compound, symmetry, case, functional, result
L12 VPd3, -, (001)-plane biaxial strain: -0.5%, DFT (r2SCAN), max. atomic spin moment m_s 1.649 Bohr magnetons
Na2MnSnSe4, I-4, +2.4% uniaxial strain along [001], TASK, max. atomic spin moment m_s 4.467 Bohr magnetons
CaNiO, P42/mmc, cell parameters taken from CaNiN, DFT (PBEsol), max. atomic spin moment m_s 0.000 Bohr magnetons; Poisson's ratio ν_H in the Hill approximation 0.295; longitudinal sound velocity v_l (polycrystalline) 6.269 km/s; shear sound speed (polycrystalline) 3.381 km/s; Θ_D (elastic) 462.7 K
RbCrVCl6, P-31c, -, hybrid DFT (HSE06), max. atomic spin moment m_s 3.003 Bohr magnetons
FePd3B4, Pmm2, ferromagnetic alignment, DFT (LDA), max. atomic spin moment m_s 1.025 Bohr magnetons
Rb2MnCl6, Fm-3m, ferromagnetic alignment, HSE06+SOC, max. atomic spin moment m_s 3.243 Bohr magnetons; maximum absolute site-resolved orbital moment m_orb 0.003 Bohr magnetons
MnAl2SnO6, R3, -, vdW-DF-cx, max. atomic spin moment m_s 4.445 Bohr magnetons
TaMn2S6, C2/m, ferromagnetic (010) sheets with alternating magnetization, vdW-DF-cx, max. atomic spin moment m_s 2.760 Bohr magnetons
La3FeO6, Cmc21, -, LAK, max. atomic spin moment m_s 3.957 Bohr magnetons
Ca2CoWO6, P21/c, spins alternating (001) planes, DFT (r2SCAN), max. atomic spin moment m_s 2.682 Bohr magnetons; energy difference ΔE relative to the calculation started from ferromagnetic (FM) order 1.67 meV per Co atom
C4H12Cl2CoN20, P4nc, at 8 gigapascals, DFT (PBEsol), max. atomic spin moment m_s 0.800 Bohr magnetons
LaMn2SiN, Cmcm, -, DFT (r2SCAN), max. atomic spin moment m_s 3.469 Bohr magnetons